[PBEsol] Br5ClRb2Ru (I4mm, No. 107), at the lattice parameters of Cs2RuClBr5: lowest zone-center optical phonon frequency (negative if imaginary) = 17.48 cm^-1
[r2SCAN] Cl5Fr2Na3 (C2/m, No. 12): D_calc = 3.690 g/cm^3, average distance from each atom to its closest neighbor = 2.907 Å, cell parameter a = 15.45 Å, b = 4.490 Å, lattice parameter c = 10.93 Å, lattice angle β of the conventional cell = 124.7 degrees